Crystal  Space group  System  Functional  Result
rhombohedral Sb  R-3m  under biaxial strain of +1.5% in the (10-10) plane  HSE12s  lowest zone-center optical phonon frequency (negative if imaginary) 126.6 cm^-1
HfTi2S6  P-31m  on the lattice of HfNb2S6  r2SCAN+D3(BJ)  lowest zone-center optical phonon frequency (negative if imaginary) 72.48 cm^-1
ZrCu4Al  F-43m  -  DFT-PBEsol  lowest zone-center optical phonon frequency (negative if imaginary) 90.41 cm^-1; electron-phonon interaction constant lambda 0.442; electron mean free path (EMFP) at 300 K 3.958 nm
HfNiGe2  P4/nmm  -  PET-OMat-S (machine-learned potential)  lowest zone-center optical phonon frequency (negative if imaginary) 84.87 cm^-1
ZnLuGaSe2STe  P1  -  DFT-r2SCAN  lowest zone-center optical phonon frequency (negative if imaginary) 44.89 cm^-1; orientationally averaged electronic relative permittivity εr,∞ 6.297; long-wavelength index of refraction (isotropic average) 2.509
ZnO  -  under biaxial strain of -1.2% in the (10-10) plane  DFT-PBEsol  lowest zone-center optical phonon frequency (negative if imaginary) 86.11 cm^-1
KPbSb  P4/nmm  -  DFT-PBEsol  lowest zone-center optical phonon frequency (negative if imaginary) 38.23 cm^-1
Na2LaO6I  R-3  under biaxial strain of -2% in the (11-20) plane  DFT-PBEsol  lowest zone-center optical phonon frequency (negative if imaginary) 107.0 cm^-1; orientationally averaged electronic relative permittivity εr,∞ 3.735; long-wavelength index of refraction (isotropic average) 1.933